formula	space group	case	method	theoretical band gap [eV]	measured
orthorhombic ordered AlP0.25As0.5Sb0.25	Pmm2, no. 25	-	GW (G₀W₀@PBE)	1.34	-
rhombohedral Sb	R-3m, no. 166	+1% strain applied along the [11-20] axis	MS2	0.00	unstrained Sb (amorphous): band gap 0.1 eV
tetragonal Bi2TiAlO6	P4/mmm, no. 123	at p = 6 GPa	GGA-PBE	0.00	-
orthorhombic ZrSi2O6	C222, no. 21	(001)-plane biaxial strain: +1.2%	GGA-PBEsol	5.04	-
orthorhombic In3AsSb2	Imm2, no. 44	(001)-plane biaxial strain: +2.25%	GGA-PBEsol	0.00	-
tetragonal Mn3SnN	P-4m2, no. 115	-	optB88-vdW	0.00	-
WSeTe	-	atomically thin sheet, isotropic in-plane strain of +2.4%	HSE06@PBE	1.46	-
wurtzite BeS	-	-	HSE06@PBE	4.67	BeS (F-43m): band gap 5.5 eV